{"compound": "LiLaSn2O6", "space_group": "Fm-3m", "method": "MACE-MPA-0+D3(BJ) (machine-learned potential)", "K_0 [GPa]": 161}
{"compound": "Cs3P", "space_group": "Fm-3m", "system": "at 2 GPa", "method": "LDA", "K_0 [GPa]": 30}
{"compound": "In2AlP2As", "space_group": "I-4m2", "method": "PBEsol", "K_0 [GPa]": 69}
{"compound": "Al2PSb", "space_group": "P3m1", "method": "PBEsol", "K_0 [GPa]": 65}
{"compound": "Mo2S3Se", "space_group": "P3m1", "method": "GFN1-xTB (tight binding)", "remark": "doubtful: it relaxed to a cell whose proportions differ from the given one's by over 8%", "K_0 [GPa]": 50}
{"compound": "CuAu-ordered Ga2PAs", "space_group": "P-4m2", "method": "MACE-MPA-0 (machine-learned potential)", "K_0 [GPa]": 76}
{"compound": "half-Heusler YNiSb", "method": "r²SCAN", "K_0 [GPa]": 98}
{"compound": "InAl3Se6", "space_group": "Cm", "method": "MACE-MPA-0 (machine-learned potential)", "K_0 [GPa]": 52}
{"compound": "Sr2ZrSnO6", "space_group": "Pmm2", "method": "rigid-ion Morse (force field)", "remark": "doubtful", "K_0 [GPa]": 168}
{"compound": "Ba4ScNbSe8", "space_group": "C2/m", "method": "PET-MAD-S 1.6 (machine-learned potential)", "K_0 [GPa]": 47}
{"compound": "BaNbAsO6", "space_group": "P312", "method": "PBE", "K_0 [GPa]": 93}
{"compound": "GaBNSb", "space_group": "Pmn21", "method": "PBEsol", "K_0 [GPa]": 115}
{"compound": "Fe2PtNi9", "space_group": "P4/mmm", "method": "EAM (force field)", "K_0 [GPa]": 176}
{"compound": "α-cristobalite SiO2", "space_group": "P41212", "method": "r²SCAN", "K_0 [GPa]": 15, "experiment": "bulk modulus 16.4 GPa (α-cristobalite, 298 K, adiabatic)"}
{"compound": "WMoO6", "space_group": "P4/mmm", "method": "PBE", "K_0 [GPa]": 222}
{"compound": "SnSi4C5", "space_group": "P3m1", "method": "SevenNet-l3i5 (machine-learned potential)", "K_0 [GPa]": 199}
{"compound": "WMo3", "space_group": "P2/m", "method": "SevenNet-l3i5 (machine-learned potential)", "K_0 [GPa]": 280}
{"compound": "MgCu2-type SrAl2", "space_group": "Fd-3m", "method": "PBEsol", "K_0 [GPa]": 52}
{"compound": "wurtzite InP", "space_group": "P63mc", "method": "SCAN", "K_0 [GPa]": 70, "experiment": "InP (zincblende, F-43m): bulk modulus 71.1 GPa (ultrasonic)"}
{"compound": "In2AlAs3", "space_group": "I-4m2", "method": "PBEsol", "K_0 [GPa]": 61}
{"compound": "K3Mo2OBr10", "space_group": "I4/mmm", "method": "MACE-MPA-0 (machine-learned potential)", "K_0 [GPa]": 12}
{"compound": "Ti3SiS8", "space_group": "R-3m", "method": "PET-OMAD-S (machine-learned potential)", "K_0 [GPa]": 52}
{"compound": "B2 RuSi", "method": "RPBE", "K_0 [GPa]": 249}
{"compound": "MoTa2", "space_group": "P-3m1", "method": "PBE", "K_0 [GPa]": 218}
{"compound": "TaNb3As2P2", "space_group": "Pmm2", "method": "PET-MAD-S 1.6 (machine-learned potential)", "K_0 [GPa]": 163}
{"compound": "Fe3Co10Mn", "space_group": "P3m1", "method": "PET-OMat-S (machine-learned potential)", "K_0 [GPa]": 94}
{"compound": "H4NF", "space_group": "P63mc", "method": "PET-MAD-S 1.6 (machine-learned potential)", "K_0 [GPa]": 32}
{"compound": "zinc-blende SiGe", "method": "RPBE", "K_0 [GPa]": 70}
{"compound": "ZnCr2O4", "space_group": "I41/amd", "method": "PET-OMat-S (machine-learned potential)", "remark": "doubtful", "K_0 [GPa]": 172, "experiment": "ZnCr2O4 (spinel, Fd-3m): bulk modulus 183.1 GPa"}
{"compound": "InNaO", "space_group": "P4/mmm", "method": "SevenNet-l3i5 (machine-learned potential)", "K_0 [GPa]": 37}
{"compound": "antifluorite Mg2Ge", "space_group": "Fm-3m", "method": "r²SCAN", "K_0 [GPa]": 56, "experiment": "bulk modulus 54.6 GPa (Voigt average from measured stiffnesses)"}
{"compound": "LaAgSeTe", "space_group": "P21/c", "method": "PBEsol+D3(BJ)", "K_0 [GPa]": 63}